PBEsol on HSE06 geometries gives Mn on Si's site in 4H-SiC (P63mc) (4H polytype, charge 0, spin 3/2, on the hexagonal site of Si, about C3v symmetry, nucleus: C with 3 Si at 1.84 to 1.85 Å and 1 Mn at 2.00 Å, 2.0 Å from the atom with the most spin) (remark: may be spin-contaminated) a ¹³C Fermi contact term a of 1.36 MHz, a dipolar part of the ¹³C hyperfine interaction, (A∥ − A_iso)/2 of 2.95 MHz and a net unpaired spin inside the atomic Voronoi polyhedron of 0.090 electrons.